First-principles data

compound & functional & remark & energy of the surface-bond-breaking configuration relative to the lowest-energy intact configuration [eV] \\
\hline
Ti_4 cluster on α-cristobalite SiO2(101) (2.4 OSiMe3/nm², 2.4 OH/nm²) & r2SCAN+rVV10 & this method missed its lab check; reactions weren't searched for, so a lower one may exist & -5.97 \\